DFT results

When Ta2Mn2FeAl (space group Cmcm) is calculated with HSE, the calculated energy gap is 0.00 eV.
We ran HSE on Ni₂WTiHf₂Si₆ (space group Cm) and found that its calculated energy gap is 0.00 eV.